According to r²SCAN, Li<sub>2</sub>CuSn (Fm-3m) has an energy of formation of -0.16 eV per atom.